* ZrTiAs (I4/mmm): r2SCAN volume per atom 17.7 Å^3/atom
* Ga<sub>3</sub>AlSbAs<sub>3</sub> (Pm): LAK (remark: doubtful: it includes the strain energy of another functional's geometry) energy relative to the composition-weighted average of Ga<sub>3</sub>AlAs<sub>4</sub> and Ga<sub>3</sub>AlSb<sub>4</sub> in their Pm forms 22.60 meV atom⁻¹
* PbTa2O6 (P4/mmm), +2.25% uniaxial strain along [001], other dimensions held: r2SCAN average nearest-neighbour interatomic distance 2.074 Å, shortest bond length from Pb to its first coordination sphere 2.786 Å, distance from Pb to its farthest first-shell neighbor 2.790 Å
* AuInAt<sub>4</sub> (I-4): PBEsol formation energy -0.35 eV per atom
* Li<sub>3</sub>AsSe<sub>3</sub>S (Cm): r2SCAN (remark: without LO-TO splitting) maximum zone-center phonon frequency (no LO-TO splitting) 400 cm⁻¹
* SrIrFeGe<sub>2</sub> (F222): PBEsol (remark: doubtful: it relaxed to a cell whose proportions differ from the given one's by over 8%) theoretical energy band gap 0.00 eV
* Cs3TaS4 (I-43m), on the lattice of Tl3TaS4: r2SCAN lowest q = 0 optical phonon frequency ν<sub>opt</sub> (minus sign if imaginary) 46.55 cm⁻¹, average ε<sub>∞</sub> 4.151, mean long-wavelength refractive index 2.037, refractive index difference n<sub>e</sub> − n<sub>o</sub> 0.000
* InSbS<sub>3</sub> (C2/m), +1% (100) biaxial strain, out-of-plane dimension fixed: r2SCAN+D3(BJ) (remark: without LO-TO splitting) maximum zone-center phonon frequency (no LO-TO splitting) 316 cm⁻¹